| Formula | Space group | Theory | Calculated band gap [eV] |
|---|---|---|---|
| CrCmOS₂ | C2/m | r2SCAN | 0.8 |
| Li₂AcBS₄ | I4̄2m | r2SCAN | 2.3 |
| Mn2Ni5Zn2 | C2/m | r2SCAN | 0.0 |
| MgAlVO₄ | Imma | HSE06 | 3.0 |